Compound & Symmetry & Method & Formation energy [eV/atom] \\
\hline
orthorhombic La$_4$O$_4$SeS$_2$ & #38 & r2SCAN meta-GGA & -3.1 \\
cubic ordered Ga$_{0.75}$Al$_{0.25}$P & #215 & r2SCAN meta-GGA & -0.6 \\
orthorhombic ordered Mg$_{0.5}$Zn$_{0.5}$Te & #31 & r2SCAN+rVV10 & -0.8 \\
tetragonal Ag$_{23}$Cu(PO$_4$)$_8$ & #82 & r2SCANh & -1.3 \\